DFT results

Task: estimate the PBEsol result for TiSi₃C₄ (space group P3m1) (-0.8% biaxial strain in the (0001) plane).
Answer: calculated energy band gap 0.74 eV